According to WC, Fe3 Ga1 Ta2 (P63/mmc, #194) has a magnetic moment of 0.73 μB per atom.